DFT results

Q: What does r2SCAN give for GaN (space group P63mc) doped with 1.2×10²¹ cm⁻³ Y (2.78% of the Ga sublattice) (periodic array of neutral dopants, at the undoped r2SCAN lattice, site symmetry 3m) (remark: not checked against measurements)?
A: The average Y nearest-neighbor distance is 2.170 Å, the shortest Y nearest-neighbor distance is 2.162 Å, the max. Y NN distance is 2.194 Å, the Y offset from the regular lattice position is 0.03 Å and the avg. NN bond length of the replaced host atom (undoped) is 1.948 Å.